DFT results

r2SCAN gives the V<sub>Cu</sub><sup>0</sup> defect in C<sub>2</sub>CsCu (space group P4<sub>2</sub>/mmc, #131) (32-atom simulation cell) a net spin moment of the cell of 0.917 μB.